Calculated properties

compound; case; theory; remark; result
α-cristobalite SiO2(101) with single silanols (one OH per surface Si) at 4.9 per nm²; "reaction O-WCl3(OH)* + H2O → O-WCl2(OH)2* + HCl (co-reactant's ligand exchange; following O-H* + WCl5 → O-WCl4* + HCl and then O-WCl4* + H2O → O-WCl3(OH)* + HCl; the grafted W is bonded to one O and one OH of the surface), 1.63 nm² cell"; r²SCAN+rVV10; not checked against measurements; "E_ads of the unreacted molecule (negative = bound) -1.21 eV; E(separated products) − E(separated reactants) 0.23 eV; reaction energy from separated reactants to separated products, best site found 0.15 eV; reaction energy from separated reactants to adsorbed products, before desorption -0.20 eV; energy cost of desorbing the gaseous product from the surface 0.43 eV"
Si0.5Ge0.5(100)-(2×1):Cl (one Cl per dimer atom); "etch step (*Si)2SiCl2 + HCl(g) → (*Si)SiCl3 + *SiH (HCl breaking the Si-Si back bond; once the site has reacted with 1 Cl2), at the Si that starts bonded to Cl at 2.04, Cl at 2.06, Si at 2.33 and Si at 2.33 Å, whose 2.33 Å bond breaks, 1.22 nm² cell"; HSE06-D3(BJ)//r²SCAN+rVV10; "not checked against measurements; includes the strain of a crowded layer; one random arrangement of the alloy"; "adsorption energy ΔE_ads of the unreacted species (more negative = more strongly bound) -0.19 eV; product energy relative to the separated reactants -0.72 eV; reaction energy E_rxn of product formation at the best site located, referenced to infinitely separated reactants -1.00 eV"
F/NH-terminated a-Si3N4 (4.3 F/nm², 4.3 NH/nm²); etch step H(g) → H (on the site's neighbour N), with none of the surface's bonds parted (the first reaction of H• near the Si-N back bond (to *NH) of (*N)2(*NH)SiF), near the site: one N that starts bonded to H at 1.01, Si at 1.69 and Si at 1.71 Å, 1.16 nm² cell; HSE06-D3(BJ)//r²SCAN+rVV10 with a ωB97M-V cluster correction; "not checked against measurements; one patch of a glass that a learned potential made; one site of one small amorphous model; the surface is metastable, as it has a lower form"; adsorption energy ΔE_ads of the unreacted species (more negative = more strongly bound) 0.02 eV
otherwise H-covered Ge(001)-2×1; reaction AsCl3(g) → AsCl2* + Cl* (dissociative adsorption) at the two atoms of one dimer (bare Ge and bare Ge), 2.56 nm² cell; r²SCAN+rVV10; not checked against measurements; "E_ads of the unreacted molecule (negative = bound) -0.65 eV; reaction energy from separated reactants to product -2.50 eV"
amorphous AlOF; ligand transfer F* + GeCl4 → Cl* + GeFCl3, which hands Cl to a top Al atom (originally bonded to 4 F and 2 O), 1.39 nm² cell; rev-vdW-DF2//r²SCAN+rVV10; "not checked against measurements; one site of one small amorphous model; the starting site has a lower form"; "adsorption energy E_ads prior to reaction, with negative values for exothermic adsorption -0.41 eV; energy of reaction between the separated reactants and the separated products 0.44 eV; reaction energy from the separated reactants to the adsorbed products, before desorption -0.37 eV; desorption energy of the gaseous reaction product 0.81 eV"
amorphous InGaZnO4 surface with 6.9 OH groups per square nanometer; reaction O-H* + W(NtBu)2(NMe2)2 → O-W(NtBu)2(NMe2)* + HNMe2 (first ligand exchange), 1.16 nm² cell; rev-vdW-DF2//r²SCAN+rVV10; "not checked against measurements; one patch of a glass that a learned potential made"; "binding energy of the reactant to the surface (negative if bound) -1.13 eV; net energy change from isolated reactants to isolated products -1.06 eV; overall reaction energy at the most favourable site found (isolated reactants → isolated products) -1.35 eV; reaction energy from isolated reactants to adsorbed products (before desorption) -1.66 eV; ΔE for desorption of the volatile product 0.59 eV"
fluorinated wurtzite ZnO(10-10) with 11.9 F/nm²; ligand transfer F* + AlF(CH3)2 → CH3* + AlF2(CH3), which hands CH3 to a top Zn atom (originally bonded to 4 F and 1 O), 1.34 nm² cell; HSE06-D3(BJ)//r²SCAN+rVV10; "not checked against measurements; the surface is metastable, as it has a lower form"; "adsorption energy E_ads prior to reaction, with negative values for exothermic adsorption -1.69 eV; energy of reaction between the separated reactants and the separated products -0.41 eV; reaction energy from the separated reactants to the adsorbed products, before desorption -2.05 eV; desorption energy of the gaseous reaction product 1.63 eV; ΔE_rxn (separated reactants → separated products, lowest-energy surface configuration found) -0.47 eV"
Si(100)-(2×1) slab fully Cl-capped at the dimers, one Cl per dimer atom; "etch step (*Si)2(*SiCl)SnCl + Cl(g) → Sn-Cl-Si, with the radical bridging the two atoms whose bond has parted (Cl• breaking the Sn-Si back bond, from the Sn side; Sn in place of the reacting Si atom), 1.18 nm² cell"; RPBE//r²SCAN+rVV10; "not checked against measurements; without the halogen atom's spin-orbit coupling"; adsorption energy E_ads prior to reaction, with negative values for exothermic adsorption -0.17 eV